First-principles data

Formula	System	Functional	Remark	Result
gas-phase reaction TaCl5(SMe2) → TaCl5 + Me2S	-	ωB97M(2)//PBE0-D3(BJ)	not checked against measurements	bond dissociation enthalpy at 298 K 94.6 kJ mol⁻¹
gas-phase reaction Ta(iPr)Cl4 → TaCl4 + iPr	-	PBE0-D3(BJ)	-	bond dissociation enthalpy at 298 K 190.5 kJ mol⁻¹; entropy of reaction at 298 K and 1 bar 190 J/(mol K)
gas-phase reaction ZnMe2(NH2Me) → ZnMe2 + MeNH2	-	ωB97M(2)//PBE0-D3(BJ)	not checked against measurements	bond dissociation enthalpy at 298 K 34.4 kJ mol⁻¹
gas-phase reaction MoCl5(NH2) → MoCl5 + NH2	-	r2SCAN-D4//PBE0-D3(BJ)	not checked against measurements	bond dissociation enthalpy at 298 K 160.5 kJ mol⁻¹
gas-phase reaction WOF4(NCMe) → WOF4 + MeCN	NCMe: acetonitrile	ωB97M-V//PBE0-D3(BJ)	this method missed its lab check	bond dissociation enthalpy at 298 K 74.1 kJ mol⁻¹; ΔG$_{r}$ at 298 K and 1 bar 38 kJ mol⁻¹; ΔG$_{r}$ at 500 K and 1 bar 11 kJ mol⁻¹; ΔG$_{r}$ at 700 K and 1 bar -15 kJ mol⁻¹
gas-phase reaction TiCp(NH2)3 → TiCp(NH2)2 + NH2	-	ωB97M(2)//PBE0-D3(BJ)	not checked against measurements	bond dissociation enthalpy at 298 K 321.8 kJ mol⁻¹
the gas-phase reaction PBr3 → PBr2 + Br	-	r2SCAN-D4//PBE0-D3(BJ)	-	bond dissociation enthalpy at 298 K 249.1 kJ mol⁻¹
gas-phase reaction BCl2(iPr-amd) → BCl2 + iPr-amd	iPr-amd: N,N'-diisopropylacetamidinato	r2SCAN-D4//PBE0-D3(BJ)	not checked against measurements	bond dissociation enthalpy at 298 K 484.7 kJ mol⁻¹